[HSE06@PBE] H2 Na1 O2 Rb1 in Pm, (001) biaxial strain ε_∥ = +1%, ordered-cell indexing: calculated maximum bandgap in the neighbourhood of the Fermi energy = 4.222 eV, calculated energy gap between occupied and unoccupied states = 4.222 eV